DFT results

| Compound | Symmetry | Theory | Result |
|---|---|---|---|
| TiNb3Fe4Al16 | #123 | PBEsol | atomic volume 14 Å^3/atom |
| CrRuO5 | Immm | r²SCAN+rVV10 | net spin moment 0.0 μ_B/atom |